DFT results

Task: estimate the r²SCAN result for ordered Sc$_{0.75}$In$_{0.25}$N [#221] (P = 5 GPa).
Answer: lattice constant a 4.518 Å, density 5.503 g/cm³, mean distance to the nearest neighbour 2.259 Å, shortest distance from Sc to its first shell of neighbours 2.259 Å, longest distance from Sc to its first shell of neighbours 2.259 Å and change in volume -2.318 %